Task: estimate the DFT (PBEsol) result for the (100) face of Mg-Hf-Au compound Mg5HfAu6 (space group C2/m) (20.9 Å film).
Answer: work function 4.15 eV

Q: What does DFT (PBEsol) give for the (110) surface of Ca5Au4Ge (space group P4/mmm) (7.5 Å film)?
A: The work function is 2.99 eV.

Task: estimate the DFT (PBEsol) result for the (001) surface of Ti2NiAs (space group P21/m) (13.1 Å film).
Answer: work function 3.46 eV

Task: estimate the DFT (r2SCAN) result for a thin film exposing the (110) face of Ta-Ni-Al compound TaNiAl2 (about 8 Å thick (on the ordered crystal's own axes), with Ge for the outermost Al).
Answer: work function 4.18 eV

Task: estimate the DFT (r2SCAN) result for the (010) face of In2AlSb3 (indium aluminum antimonide) (space group Cmc2_1) (9.1 Å film).
Answer: work function 4.38 eV

Q: What does DFT (PBEsol) give for a (11-20) film of TiAuAl (about 9 Å thick, with Cd for the outermost Al)?
A: The work function is 4.77 eV.

Q: What does r2SCAN+rVV10 give for the (010) face of Fe-Pt-Ni compound Fe2PtNi4 (space group Cm) (3.9 Å film)?
A: The work function is 4.46 eV.

Task: estimate the r2SCAN+rVV10 result for the (110) face of Nb-Pd compound NbPd2 (space group I4/mmm) (4.7 Å film).
Answer: work function 4.65 eV

Q: What does mBEEF give for a (001) film of IrSbAs (about 9 Å thick (on the ordered crystal's own axes), with P for the outermost As)?
A: The work function is 4.98 eV.

Task: estimate the DFT (PBEsol) result for the (001) face of Pt-Au compound PtAu (space group P4/nmm) (8.1 Å film).
Answer: work function 5.35 eV

Q: What does DFT (PBEsol) give for the (010) face of Pt2MoSiGe2 (space group Pmc2_1) (9.3 Å film)?
A: The work function is 4.35 eV.

Task: estimate the DFT (PBEsol) result for a thin film exposing the (10-10) face of Fe-Sn compound Fe3Sn (about 9 Å thick, with Pb for the outermost Sn).
Answer: work function 4.40 eV

Q: What does DFT (r2SCAN) give for a thin film exposing the (001) face of MgRuO4 (magnesium ruthenium oxide) (about 8 Å thick ({101} on the underlying tetragonal axes))?
A: The work function is 5.66 eV.

Q: What does vdW-DF-cx give for a thin film exposing the (100) face of Fe2CaSiP (about 8 Å thick)?
A: The work function is 3.61 eV.

Q: What does DFT (PBEsol) give for the (110) face of TaRuO4 (tantalum ruthenium oxide) (space group I4_1md) (7.2 Å film)?
A: The work function is 6.21 eV.

Q: What does r2SCAN+SOC give for the (100) surface of SrCa2Zn2 (space group I4/mmm) (7.4 Å film)?
A: The work function is 2.66 eV.

Task: estimate the HISS result for the (11-20) surface of Hf3ZrC2Sn2 (space group P3m1) (8.3 Å film).
Answer: work function 3.69 eV

Task: estimate the BEEF-vdW result for the (110) face of Co-Pd-Al compound Co4PdAl5 (space group P4/mmm) (7.9 Å film).
Answer: work function 5.02 eV

Q: What does HSE12s give for the (111) face of Sc2Ir6B (scandium iridium boride) (space group Fm-3m) (9.2 Å film)?
A: The work function is 5.16 eV.

Q: What does DFT (r2SCAN) give for the (100) face of W-Co-Pt compound WCoPt2 (space group I4/mmm) (3.8 Å film)?
A: The work function is 5.12 eV.

Q: What does DFT (r2SCAN) give for the (110) surface of Ba3Zn2Ge4 (space group C2/m) (8.2 Å film)?
A: The work function is 2.93 eV.

Q: What does r2SCAN+SOC give for the (010) surface of ScCuGa2 (space group Cmcm) (9.6 Å film)?
A: The work function is 3.70 eV.

Task: estimate the DFT (r2SCAN) result for the (11-20) face of Y-Ni-In compound YNi2In (space group R-3m) (4.4 Å film).
Answer: work function 3.00 eV

Task: estimate the hybrid DFT (HSE06) result for a thin film exposing the (010) face of osmium ditelluride (about 13 Å thick, with S for the outermost Te) (remark: doubtful: this k-mesh is coarse for a metal).
Answer: work function 4.77 eV